We ran HSE06 on Mg on Al's site next to Zn on Al's site in α-Al2O3 in R-3c (charge -1, spin 1/2, about C1 symmetry, nucleus: Al with 6 O at 1.86 to 1.97 Å, 1.86 Å from the atom with the most spin) (remark: HSE06, which gave the structure, may spread the hole too far; the isotropic part lacks core polarization) and found that its ²⁷Al principal hyperfine constant Aii (smallest in magnitude) is -13.6 MHz, its principal ²⁷Al hyperfine coupling of second-largest magnitude is -15.9 MHz and its principal ²⁷Al hyperfine coupling of largest magnitude is -16.3 MHz.
We ran HSE06 on the V_Al–Sc_Al complex in Al1 N1 (charge 0, spin 3/2, about Cs symmetry, nucleus: Al with 4 N at 1.86 to 1.89 Å, 3.8 Å from the atom with the most spin, mean of 2 alike) (remark: the isotropic part lacks core polarization) and found that its ²⁷Al principal hyperfine constant Aii (smallest in magnitude) is -7.12 MHz, its principal ²⁷Al hyperfine coupling of second-largest magnitude is -8.35 MHz and its principal ²⁷Al hyperfine coupling of largest magnitude is -8.49 MHz.